Calculated properties

## Co$_4$FeMn$_3$ (space group Im$\bar{3}$m)
PBEsol+SOC results
mean density of states in a window of roughly ±0.2 eV centred on E$_F$: 0.740 states/eV per atom
max. atomic spin moment m$_s$: 2.819 Bohr magnetons
maximum on-site orbital magnetic moment (absolute value): 0.054 Bohr magnetons

## Pb3Ge7 (space group R3m), on the lattice of Sn3Ge7
HSE06 results
mean density of states in a window of roughly ±0.2 eV centred on E$_F$: 0.134 states/eV per atom